First-principles data

According to HSE06 on r²SCAN geometries, an In atom (neighbours O at 2.10, 2.14, 2.19, 2.21 and 2.25 Å; nearest metal In at 3.23 Å; 4.96 Å from the defect) at an O vacancy (charge +1; the missing O was bonded to 1 In, 1 Ga and 2 Zn; nearest metals Ga at 1.9 Å, Zn at 2.2 Å, Zn at 2.3 Å, In at 2.5 Å and Zn at 3.3 Å) in amorphous InGaZnO4 (a-InGaZnO4) (remark: not checked against measurements; a learned potential made the glass; it may ionize in a larger cell; this method's Ga and In couplings were 30 to 70% too small in two measured radicals; the isotropic part lacks core polarization; this form is never the stable one in HSE06) has an isotropic ¹¹⁵In hyperfine coupling of 224 MHz, a principal ¹¹⁵In hyperfine value (smallest in size) of 221 MHz, a principal ¹¹⁵In hyperfine value (middle in size) of 221 MHz and a principal ¹¹⁵In hyperfine value (largest in size) of 231 MHz.